Simulation summary

Within r2SCAN, H_i defect in amorphous In-Sn-Zn oxide, cation ratio In:Sn:Zn = 4:1:1 (remark: a learned potential made the glass; not checked against measurements; the RPA puts such levels lower in energy; some of its traps are shallow in r2SCAN, and may ionise in a larger cell) is found to have a SD over samples of the (+1/-1) charge-transition level between the most stable sites of each charge of 0.08 eV.
H_i defect in amorphous In-Al-Zn oxide, cation ratio In:Al:Zn = 3:1:2 was studied in r2SCAN (remark: a learned potential made the glass; not checked against measurements; the RPA puts such levels lower in energy; some of its traps are shallow in r2SCAN, and may ionise in a larger cell), where its SD over samples of the (+1/-1) charge-transition level between the most stable sites of each charge equals 0.11 eV.